## free-standing (112) slab of tetragonal (P42/nmc) HfO2 with 8 cation layers, reference cell for hkl: 3.6 × 3.6 × 5.2 Å, adsorbate loading per face: 4 H2O per 36 Å²
one-shot HSE06 on r2SCAN+rVV10 orbitals and geometries results
remark: not checked against measurements; it may have no barrier to the lower form; some molecules are loosely bound and turn easily; sensitive to the arrangement of H; only metastable; the k-mesh can miss a band edge
electron affinity measured from the bulk EC to the mean of the two surface vacuum levels: 0.67 eV

## methylated a-SiO2 (SiOCH model) with 2.8 Si-CH3 and 1.4 OH per nm², reaction O-H* + Hf(MeCp)2Me(OMe) → O-Hf(MeCp)2Me* + MeOH (Hf(MeCp)2Me(OMe) = methoxo(methyl)bis(methylcyclopentadienyl)hafnium), A = 1.45 nm², P = 10 Pa
transition-state theory on HSE06-D3(BJ)//r2SCAN+rVV10 results
remark: r2SCAN+rVV10 missed its lab check on sticking probabilities; one patch of a glass that a learned potential made; the slab may have a lower form
log10 of the net rate per site in s⁻¹ at 150 °C, for this reaction in the absence of competing ones: 2.8
log10 of the net rate per site in s⁻¹ at 250 °C, for this reaction in the absence of competing ones: 1.4
log10 of the net rate per site in s⁻¹ at 350 °C, for this reaction in the absence of competing ones: 0.5
log10 of the net rate per site in s⁻¹ at 450 °C, for this reaction in the absence of competing ones: -0.2